DFT results

crystal	case	method	remark	oxygen K-edge XAS onset (0.25 Mb cross-section threshold) [eV]	normalized first moment of the O K-edge XAS spectrum over 528–548 eV [eV]	location of the 1st of 3 maxima in the O K-edge absorption cross-section [eV]	O K-edge XAS peak position (peak 2 of 3) [eV]	O K-edge XAS peak energy E_peak (3rd of 3) [eV]
amorphous InGaZnO₄	O atom (neighbours Ga at 1.88 Å (which has 4 O), Ga at 2.01 Å (5 O), Zn at 2.08 Å (5 O), In at 2.19 Å (6 O)), quenched, defect-free, sample ID 6, 1 eV broadening applied, energy calibrant: measured ZnO peak	LAK with a full core hole on r2SCAN geometries	such values missed their lab check; a learned potential made the glass	532.45	538.94	534.0	539.0	542.0